Computed values

Within r2SCAN+U, Al4BeNiO8 [R-3m] is found to have a calculated electronic band gap of 4.25 eV.
Ca6Sn2O [Fm-3m] was studied in HSE06, where its calculated electronic band gap equals 0.65 eV.
Within r2SCAN, WOs3B6 [P-6m2] is found to have a calculated electronic band gap of 0.00 eV.
Within DD-r2SCANH, Ca3(PO4)2 (tricalcium phosphate) [P21/c] is found to have a calculated electronic band gap of 8.92 eV.
InSbO4 (indium antimonate) [P2/c] was studied in r2SCAN, where its calculated electronic band gap equals 1.89 eV.
Within HSE06, Rb4Sn2Te7 [C2] is found to have a calculated electronic band gap of 1.73 eV.
triclinic CuWO4 [P-1] was studied in r2SCAN, where its calculated electronic band gap equals 1.27 eV. When it is measured, the band gap is 2.3 eV.
Na2Mo2O7 (sodium dimolybdate) [Cmce] was studied in r2SCAN, where its calculated electronic band gap equals 3.53 eV.